Simulation summary

When a surface Ni atom (bonded to 4 Si, and to Si of the adsorbate; level with the adsorbate-free surface's top heavy atom) beside reacted SiCl2 (split into ClSi (on Ni and Si) and Cl (on Si)) on NiSi(010) (clean surface, Pnma indexing, b = shortest axis) (coverage 0.89 per nm²) is calculated with r2SCAN ΔSCF on r2SCAN+rVV10 geometries (remark: its lab check passed, but had no case like this; the thin slab distorts; the surface is metastable, as it has a lower form; other products may be lower), the core-level Ni 2p3/2 binding-energy shift (relative to the substrate's own line) is -0.42 eV, the initial-state part of the Ni 2p3/2 shift (relative to the substrate's own line) is -0.53 eV and the final-state (screening) part of the Ni 2p3/2 shift (relative to the substrate's own line) is 0.11 eV. When the C-Ge pair (C(Si)–Ge(Si)) in alpha-quartz SiO2 (charge +1, spin 1/2, about C1 symmetry, nucleus: O with 2 Si at 1.60 to 1.62 Å, 2.57 Å from the atom with the most spin) is calculated with r2SCAN on HSE06 geometries, the quadrupole coupling eQVzz/h of ¹⁷O is -4.89 MHz and the net spin on the atom (in its Voronoi cell) is 0.067 electrons.